## gas-phase reaction Hf(NH2)(OMe)3 → Hf(OMe)3 + NH2
a collision-limit estimate on ωB97M(2)//PBE0-D3(BJ) results
remark: not checked against measurements
log10 of the upper-bound first-order rate constant (s⁻¹) in the high-pressure limit at 200 °C: -28.9
log10 of the upper-bound first-order rate constant (s⁻¹) in the high-pressure limit at 300 °C: -20.7
log10 of the upper-bound first-order rate constant (s⁻¹) in the high-pressure limit at 400 °C: -14.9

## gas-phase reaction YMeCl2 → YCl2 + Me
a collision-limit estimate on ωB97M(2)//PBE0-D3(BJ) results
remark: not checked against measurements
log10 of the upper-bound first-order rate constant (s⁻¹) in the high-pressure limit at 200 °C: -13.8
log10 of the upper-bound first-order rate constant (s⁻¹) in the high-pressure limit at 300 °C: -8.5
log10 of the upper-bound first-order rate constant (s⁻¹) in the high-pressure limit at 400 °C: -4.7

## gas-phase reaction InCl2(NSi2H6) → InCl2 + NSi2H6, NSi2H6: disilylamido
a collision-limit estimate on r2SCAN-D4//PBE0-D3(BJ) results
remark: not checked against measurements
log10 of the upper-bound first-order rate constant (s⁻¹) in the high-pressure limit at 400 °C: -2.2

## the gas-phase reaction Sc(iPr)3 → Sc(iPr)2 + iPr
a collision-limit estimate on r2SCAN-D4//PBE0-D3(BJ) results
remark: not checked against measurements
log10 of the upper-bound first-order rate constant (s⁻¹) in the high-pressure limit at 300 °C: -2.5
log10 of the upper-bound first-order rate constant (s⁻¹) in the high-pressure limit at 400 °C: 0.7